| compound | case | method | remark | ²⁷Al quadrupolar coupling constant [MHz] | Voronoi atomic spin population ρ [electrons] |
|---|---|---|---|---|---|
| wurtzite aluminium nitride | defect pair of a substitutional Zn impurity at the Al site and a N monovacancy, charge -1, spin 1/2, about Cs symmetry, nucleus: Al with 4 N at 1.87 to 1.90 Å, 5.9 Å from the atom with the most spin, mean of 2 alike | r2SCAN on HSE06 geometries | - | 2.52 | 0.007 |
| alpha-aluminum(III) oxide | defect pair of a substitutional C impurity at the O site and a substitutional Ca impurity at the Al site, charge 0, spin 1/2, about C1 symmetry, nucleus: Al with 6 O at 1.84 to 2.02 Å, 2.56 Å from the atom with the most spin | PBEsol on HSE06 geometries | this charge is never the stable one | 1.90 | 0.006 |